DFT results

BaAgBr3 (Cmcm) / a symmetry test for piezoelectricity / max. piezoelectric shear coefficient d_shear: 0.0 pC/N
α-NaOH (Cmcm) / a symmetry test for piezoelectricity / max. piezoelectric shear coefficient d_shear: 0.0 pC/N
PbCl2-type BaBrCl (Pnma) / a symmetry test for piezoelectricity / max. piezoelectric shear coefficient d_shear: 0.0 pC/N
(H3O)LiSeO4 (P1) / r2SCAN / max. piezoelectric shear coefficient d_shear: 20.9 pC/N / maximum thickness-shear electromechanical coupling coefficient k²: 9.1 %